First-principles data

At the GGA-PBE level, Ta2MoCo [Fm-3m] shows a volume of 15.7 Å³/atom.
According to PET-OMat-S (machine-learned potential), MAX-phase Ti₂AlN has a volume of 13.3 Å³/atom.